Simulation summary

Compound & Case & Method & Remark & Post-reaction bond distance R(B-O) of the newly formed bond [Å] \\
\hline
amorphous SiO2 with 4.1 OH per nm² & reaction O-H* + O-B(OEt)2* → (O)2B(OEt)* + EtOH (later ligand exchange; following O-H* + B(OEt)3 → O-B(OEt)2* + EtOH; the grafted B is bonded to one O of the surface), 1.45 nm² cell & r2SCAN+rVV10 & one patch of a glass that a learned potential made & 1.39 \\